Simulation summary

We ran r2SCAN+rVV10 on a slab model of the antipolar orthorhombic Pbca Hf0.5Zr0.5O2 (001) surface (free-standing, 6 cation layers) (indices in the a, b, c = 10.0, 5.2, 5.1 Å setting, Hf/Zr alternating plane by plane, after adsorption of 2 HF per side per 53 Å² cell) (remark: not checked against measurements) and found that its effective coordination number in cation layer 1 (counted from the surface, mean of both faces) is 5.6, its effective coordination number in cation layer 2 (counted from the surface, mean of both faces) is 6.8 and its effective coordination number in cation layer 3 (counted from the surface, mean of both faces) is 6.8.
When a free-standing La2O3 (11-20) thin film of 7 cation layers (hexagonal, P-3m1) (Miller indices referred to a 3.9 × 3.9 × 6.1 Å cell, clean surface) is calculated with r2SCAN+rVV10 (remark: not checked against measurements), the effective coordination number in cation layer 1 (counted from the surface, mean of both faces) is 4.1, the effective coordination number in cation layer 2 (counted from the surface, mean of both faces) is 6.4, the effective coordination number in cation layer 3 (counted from the surface, mean of both faces) is 6.1 and the effective coordination number in cation layer 4 (counted from the surface, mean of both faces) is 5.7.
We ran r2SCAN+rVV10 on a freestanding (110)-oriented film of rocksalt GaN (Fm-3m, 10 cation layers thick) (3 adsorbed H2O per face in a 2×2 cell (50 Å²)) (remark: not checked against measurements; the film's outer layers changed phase) and found that its effective coordination number in cation layer 1 (counted from the surface, mean of both faces) is 4.0, its effective coordination number in cation layer 2 (counted from the surface, mean of both faces) is 4.2, its effective coordination number in cation layer 3 (counted from the surface, mean of both faces) is 5.6, its effective coordination number in cation layer 4 (counted from the surface, mean of both faces) is 5.9 and its effective coordination number in cation layer 5 (counted from the surface, mean of both faces) is 6.0.